We ran r²SCAN+U on Ag4CoF7 (space group P-1) and found that its energy offset ΔE to the next same-spin valence band is 0.00 eV.
When thiospinel Co2MnS4 is calculated with r2SCAN, the energy offset ΔE to the next same-spin valence band is 0.00 eV.